Simulation summary

A free-standing 2D crystal of MgSn₃O₄ was studied in GGA-PBEsol (remark: doubtful), where its electron affinity equals 2.80 eV.